Simulation summary

r2SCAN+rVV10 with HSE06 band edges predicts that a cubic GeTe(111)/rhombohedral Sb2Te2Se(0001) heterostructure has a barrier height for holes going from GeTe to Sb2Te2Se of 0.525 eV and a barrier height for electrons going from Sb2Te2Se to GeTe of 0.600 eV.

r2SCAN+rVV10 with HSE06 band edges gives a tetragonal InGaAs2(100) [zincblende (110)]/cubic Bi2Sn2O7(110) heterostructure a barrier height for holes going from InGaAs2 to Bi2Sn2O7 of 1.78 eV and a barrier height for electrons going from Bi2Sn2O7 to InGaAs2 of -1.17 eV.

r2SCAN+rVV10 with HSE06 band edges predicts that F-43m CdTe(110) on I-42d CuGaS2(110) has a barrier height for holes going from CdTe to CuGaS2 of 0.226 eV and a barrier height for electrons going from CuGaS2 to CdTe of -0.666 eV.

r2SCAN+rVV10 with HSE06 band edges predicts that a tetragonal ZrO2(101)/orthorhombic MgGeN2(100) heterostructure, lattice match 2 has a barrier height for holes going from ZrO2 to MgGeN2 of -2.23 eV and a barrier height for electrons going from MgGeN2 to ZrO2 of -0.707 eV.